## oxygen vacancy (V_O) in amorphous indium gallium zinc oxide with In:Ga:Zn = 2:1:3
HSE06 (relaxed in HSE06) results
remark: a learned potential made the glass; not checked against measurements; the RPA puts such levels lower in energy; leaves out sites that trap nothing; some of its traps are shallow in r2SCAN, and may ionise in a larger cell
SD of the (+2/0) CTL over sites: 0.36 eV
standard deviation of the (+2/0) charge transition level over sites, after any downhill hop in each charge state: 0.30 eV
standard deviation over sites of the +2/0 transition level, both charges at one site: 0.30 eV

## O interstitial in amorphous In-Ga-Zn-O (In:Ga:Zn = 1:3:6)
r2SCAN results
remark: a learned potential made the glass; not checked against measurements, and a related check on crystals missed
SD of the (0/-2) CTL over sites: 0.13 eV
intersite standard deviation of the height of the (0/-2) level above the top of the valence band: 0.22 eV

## substitutional Cl on the O site in amorphous In-Zn-O (In:Zn = 5:1)
r2SCAN results
remark: a learned potential made the glass; not checked against measurements; some sites trap no further electrons; some of its traps are shallow in r2SCAN, and may ionise in a larger cell
SD of the (+1/-1) CTL over sites: 0.23 eV

## substitutional fluorine impurity (F_O) in amorphous In-Ga-Zn-O of composition In:Ga:Zn = 1:2:1
HSE06 (relaxed in HSE06) results
remark: a learned potential made the glass; not checked against measurements; some of its traps are shallow in r2SCAN, and may ionise in a larger cell
SD of the (+1/-1) CTL over sites: 0.23 eV

## substitutional fluorine impurity (F_O) in amorphous In-Ga-Zn-O of composition In:Ga:Zn = 5:1:3
HSE06 (relaxed in HSE06) results
remark: a learned potential made the glass; not checked against measurements; some sites trap no further electrons; some of its traps are shallow in r2SCAN, and may ionise in a larger cell
SD of the (+1/-1) CTL over sites: 0.31 eV

## H interstitial in amorphous In-Ga-Zn-O (In:Ga:Zn = 2:3:1)
HISS results
remark: a learned potential made the glass; not checked against measurements; some of its traps are shallow in r2SCAN, and may ionise in a larger cell
SD of the (+1/-1) CTL over sites: 0.30 eV
standard deviation of the (+1/-1) charge transition level over sites, after any downhill hop in each charge state: 0.28 eV

## V_O in amorphous In-Zn-O (In:Zn = 2:1 at. ratio)
HISS results
remark: a learned potential made the glass; not checked against measurements; leaves out sites that trap nothing; some of its traps are shallow in r2SCAN, and may ionise in a larger cell
SD of the (+2/0) CTL over sites: 0.37 eV
standard deviation of the (+2/0) charge transition level over sites, after any downhill hop in each charge state: 0.37 eV
standard deviation over sites of the +2/0 transition level, both charges at one site: 0.42 eV

## substitutional fluorine impurity (F_O) in amorphous In-Ga-Zn-O of composition In:Ga:Zn = 5:1:6
DD-PBE0 results
remark: a learned potential made the glass; not checked against measurements; some sites trap no further electrons; some of its traps are shallow in r2SCAN, and may ionise in a larger cell
SD of the (+1/-1) CTL over sites: 0.29 eV

## H_i defect in amorphous Ga-Zn oxide, cation ratio Ga:Zn = 1:2
r2SCAN results
remark: a learned potential made the glass; not checked against measurements; the RPA puts such levels lower in energy; some of its traps are shallow in r2SCAN, and may ionise in a larger cell
SD of the (+1/-1) CTL over sites: 0.16 eV
standard deviation of the (+1/-1) charge transition level over sites, after any downhill hop in each charge state: 0.17 eV

## O interstitial in amorphous In-Ga-Zn-O (In:Ga:Zn = 1:1:4)
HSE06 (relaxed in HSE06) results
remark: a learned potential made the glass; not checked against measurements, and a related check on crystals missed
SD of the (0/-2) CTL over sites: 0.26 eV
SD of the (0/-1) CTL over sites: 0.35 eV
intersite standard deviation of the height of the (0/-2) level above the top of the valence band: 0.25 eV
intersite standard deviation of the height of the (0/-1) level above the top of the valence band: 0.34 eV
SD of the (-1/-2) CTL over sites: 0.27 eV
intersite standard deviation of the height of the (-1/-2) level above the top of the valence band: 0.28 eV

## substitutional fluorine impurity (F_O) in amorphous In-Ga-Zn-O of composition In:Ga:Zn = 4:2:3
HISS results
remark: a learned potential made the glass; not checked against measurements; some of its traps are shallow in r2SCAN, and may ionise in a larger cell
SD of the (+1/-1) CTL over sites: 0.24 eV

## O vacancy binding two H atoms in amorphous In-Ga-O (In:Ga = 1:2)
HSE06 results
remark: a learned potential made the glass; not checked against measurements; the RPA puts such levels lower in energy
SD of the (+2/0) CTL over sites: 0.27 eV
standard deviation of the (+2/0) charge transition level over sites, after any downhill hop in each charge state: 0.23 eV

## fluorine incorporated in place of oxygen in a low-density amorphous InGaZnO$_{4}$ network (mass density 4.75 g/cm³)
HISS results
remark: a learned potential made the glass; not checked against measurements; some of its traps are shallow in r2SCAN, and may ionise in a larger cell
SD of the (+1/-1) CTL over sites: 0.27 eV

## O vacancy binding two H atoms in amorphous In-Zn-O (In:Zn = 1:1)
HISS results
remark: a learned potential made the glass; not checked against measurements
SD of the (+2/0) CTL over sites: 0.25 eV
standard deviation of the (+2/0) charge transition level over sites, after any downhill hop in each charge state: 0.38 eV

## N on O's site in amorphous In-Ga oxide (In:Ga = 2:1)
HSE06 (relaxed in HSE06) results
remark: a learned potential made the glass; not checked against measurements, and a related check on crystals missed
SD of the (+1/-1) CTL over sites: 0.27 eV
SD of the (+1/0) CTL over sites: 0.47 eV
SD of the (0/-1) CTL over sites: 0.28 eV
intersite standard deviation of the height of the (+1/-1) level above the top of the valence band: 0.23 eV
intersite standard deviation of the height of the (+1/0) level above the top of the valence band: 0.45 eV
intersite standard deviation of the height of the (0/-1) level above the top of the valence band: 0.30 eV

## an O vacancy in amorphous Ga2O3
r2SCAN results
remark: a learned potential made the glass; not checked against measurements; the RPA puts such levels lower in energy
SD of the (+2/0) CTL over sites: 0.39 eV
standard deviation of the (+2/0) charge transition level over sites, after any downhill hop in each charge state: 0.29 eV
standard deviation over sites of the +2/0 transition level, both charges at one site: 0.35 eV

## substitutional F on the O site in amorphous In-Zn-O (In:Zn = 1:2)
HISS results
remark: a learned potential made the glass; not checked against measurements; some sites trap no further electrons; some of its traps are shallow in r2SCAN, and may ionise in a larger cell
SD of the (+1/-1) CTL over sites: 0.46 eV

## O vacancy binding two H atoms in amorphous In-Ga-Zn-O (In:Ga:Zn = 3:1:1)
DD-PBE0 results
remark: a learned potential made the glass; not checked against measurements
SD of the (+2/0) CTL over sites: 0.28 eV
standard deviation of the (+2/0) charge transition level over sites, after any downhill hop in each charge state: 0.36 eV

## oxygen vacancy (V_O) in amorphous indium gallium zinc oxide with In:Ga:Zn = 10:1:1
DD-PBE0 results
remark: a learned potential made the glass; not checked against measurements; leaves out sites that trap nothing; some of its traps are shallow in r2SCAN, and may ionise in a larger cell
SD of the (+2/0) CTL over sites: 0.42 eV
standard deviation of the (+2/0) charge transition level over sites, after any downhill hop in each charge state: 0.32 eV
standard deviation over sites of the +2/0 transition level, both charges at one site: 0.34 eV

## V_O in amorphous In-Ga-O (In:Ga = 1:5 at. ratio)
DD-PBE0 results
remark: a learned potential made the glass; not checked against measurements
SD of the (+2/0) CTL over sites: 0.42 eV
standard deviation of the (+2/0) charge transition level over sites, after any downhill hop in each charge state: 0.29 eV
standard deviation over sites of the +2/0 transition level, both charges at one site: 0.46 eV

## N on O's site in amorphous In-Ga-Zn oxide (In:Ga:Zn = 2:1:1)
DD-PBE0 results
remark: a learned potential made the glass; not checked against measurements, and a related check on crystals missed
SD of the (+1/-1) CTL over sites: 0.24 eV
intersite standard deviation of the height of the (+1/-1) level above the top of the valence band: 0.25 eV

## substitutional Cl on the O site in amorphous In-Zn-O (In:Zn = 1:3)
HISS results
remark: a learned potential made the glass; not checked against measurements; some sites trap no further electrons; some of its traps are shallow in r2SCAN, and may ionise in a larger cell
SD of the (+1/-1) CTL over sites: 0.41 eV